{"formula": "monoclinic OsSb₂O₆", "sg": "C2/c, No. 15", "xc": "HSE06", "calculated E_gap [eV]": 1.53}
{"formula": "triclinic RuSi₃", "sg": "P1̄, No. 2", "xc": "r2SCAN", "density ρ [g cm⁻³]": 4.79, "signed distance to the hull of all other phases (positive above) [meV atom⁻¹]": 119, "E_coh per atom [eV per atom]": 5.38, "DOS at the Fermi level [per eV per atom]": 0.21}
{"formula": "tetragonal ZrFe₄Be₈", "sg": "I4/mmm, No. 139", "xc": "r2SCAN", "magnetic moment per atom [μB per atom]": 0.00}
{"formula": "monoclinic CoTi₂Se₄", "sg": "C2/m, No. 12", "xc": "PBEsol", "site magnetic moment (max.) [μB]": 0.75, "Js [T]": 0.00, "Fermi-level spin polarization magnitude [%]": 0.00, "energetic preference for ferromagnetism over the lowest-lying alternative ordering [meV per magnetic atom]": -7}